Computed values

Task: estimate the PBE result for CdCo2O3 in I-4m2, tetragonal (remark: not the ground state).
Answer: D_calc 5.805 g/cm3, ⟨d_NN⟩ 2.013 Å, a-axis length 3.360 Å, cell length c 14.10 Å and mean distance d_avg of the 4 nearest atoms from the Co site 1.968 Å

Q: What does rSCAN give for Cd5Pd5Sr2 in P-6m2, hexagonal (+1.2% equibiaxial strain in (0001))?
A: The density of electronic states g(E) within roughly 0.4 eV on either side of the Fermi level is 0.390 states/eV per atom.

Q: What does PET-OMat-S (machine-learned potential) give for Co2Fe2Pd3 in I4mm, tetragonal?
A: The volume per atom is 13 A^3/atom.

Task: estimate the PET-MAD-S 1.6 (machine-learned potential) result for Hf3O8Zr in Pmm2, orthorhombic (+1.6% biaxial (100) strain at constant perpendicular cell length).
Answer: energy difference ΔE with respect to the unstrained lattice 7.348 meV atom⁻¹ and mean in-plane stress σ_∥ (positive = tensile) 6.160 GPa

In the lab, Lu (P63/mmc) shows a density of 9.835 g/cm³ (given as specific gravity) and a = 3.5, c = 5.55 Å (cph).
Task: estimate the r2SCAN result for Lu (lutetium) in P63/mmc, hexagonal.
Answer: D_calc 10.02 g/cm3, ⟨d_NN⟩ 3.396 Å, a-axis length 3.503 Å, cell length c 5.455 Å and mean distance d_avg of the 12 nearest atoms from the Lu site 3.450 Å

Task: estimate the rVV10 result for GaGe2SbTe5 in P3m1, trigonal.
Answer: volume per atom 30 A^3/atom

Task: estimate the GFN1-xTB (tight binding) result for W2SSe3 in P3m1.
Answer: volume per atom 18 A^3/atom

Task: estimate the r2SCAN result for Ag2F6LiSc in Fm-3m, cubic (at p = 6 GPa).
Answer: volume per atom 12 A^3/atom